DFT results

| formula | space group | system | functional | remark | result |
|---|---|---|---|---|---|
| La3Bi2Te | No. 71 | neutral Bi_Te, vs. pure elements, 30 atoms/cell | r²SCAN+SOC | doubtful: it includes the strain energy of another functional's geometry | defect formation enthalpy ΔH_f 1.11 eV |
| Ti2CuH2 | No. 139 | (100) slab, 9.3 Å thick film | HSE06 | - | computed band gap 0.00 eV |
| MgZn2S2Te | No. 44 | (100) slab, 10.0 Å thick film | HSE06 | - | electron affinity (EA) 3.16 eV |
| CaB2S4 | No. 9 | neutral Va_B (3-fold site), 42-site supercell | DSH | doubtful | computed largest eigenvalue gap in the neighborhood of the Fermi level 2.067 eV |
| LaCuZnGa2 | No. 119 | (100) slab, 8.5 Å thick film | HSE06 | - | work function 3.56 eV |
| TaCo6Ge6 | No. 191 | (10-11) slab, 3.7 Å thick film | HSE06 | - | work function 4.78 eV |
| CsCuCdSe2 | No. 12 | neutral Va_Cu, 30-site supercell | optPBE-vdW | doubtful | net magnetic moment of the simulation cell (spin only) 0.463 μ_B; largest on-site spin moment 0.079 μ_B |
| Nb5Si2P | No. 69 | neutral P_Si, vs. pure elements, 32 atoms/cell | r2SCAN | - | defect formation enthalpy ΔH_f -0.42 eV |
| AlBrI2 | No. 8 | neutral Va_I (2-fold site), vs. pure elements, 36 atoms/cell | r²SCAN+D3(BJ) | - | defect formation enthalpy ΔH_f 4.05 eV |
| Pd2B | Pnnm | - | r²SCAN+SOC | - | density of states within about 0.4 eV of the Fermi energy 0.254 states/eV per atom |
| Ca2W2N5 | No. 12 | (001) slab, 5.7 Å thick film | r2SCAN | - | average distance from each atom to its closest neighbor 1.990 angstrom; vertical distance between the film's topmost and bottommost nuclei 4.376 angstrom; shortest interatomic distance 1.754 angstrom |
| Ti2As | No. 62 | Ga_As, substituted fraction x = 1/8 | LDA | doubtful: it includes the strain energy of another functional's geometry | ΔE_sub 1.87 eV |